K2ThF6 (P-62m) was studied in r2SCAN+rVV10, where its asymmetry parameter of the electric field gradient at the potassium site equals 0.00 and its nuclear quadrupole coupling constant of potassium-39 equals 3.03 MHz.